Computed values

At the r²SCAN+rVV10 level, IrBa3C [#47] shows a formation enthalpy of -0.14 eV/atom.
According to r2SCAN meta-GGA, BiCaBa2O6 [#225] has a formation enthalpy of -2.24 eV/atom.
At the HSE06+D3 level, YSI [#166] shows a formation enthalpy of -2.07 eV/atom.
At the r2SCAN meta-GGA level, ScCuSe2 [#156] shows a formation enthalpy of -1.28 eV/atom.